DFT results

formula	symmetry	system	functional	computed band gap [eV]	experiment
hexagonal WC	-	under biaxial strain of +1.5% in the (11-20) plane, other dimensions fixed	HSEsol	0.0	unstrained WC (P-6m2): band gap = 0 eV (a metal, no gap)
Sn4Pb4SeSTe6	P-1	-	HSE12s	0.5	-